DFT results

When Hf_In (q = 0) in hexagonal Hf4InN2Zn [No. 187] (32-atom supercell, elemental reference states) is calculated with PBEsol, the formation energy is 1.05 eV.